Task: estimate the rev-vdW-DF2 result for the band of the Si-O stretch of O bonded to Hf and Si (mixed with the Hf-O stretch of O bonded to Hf and Si; one mode per cell) at the reacting site before the step Hf-O-H* + Hf(NMe2)4 → Hf-O-Hf(NMe2)3* + HNMe2 (earlier: HfCl4 binds at O-H and loses Cl as HCl, then H2O replaces the grafted group's Cl with OH, releasing HCl (three times)) on α-cristobalite SiO2(101) with 4.9 single silanols per nm² (1.6 nm² cell) (remark: such values missed their lab check in r2SCAN+rVV10).
Answer: harmonic wavenumber 1019 cm-1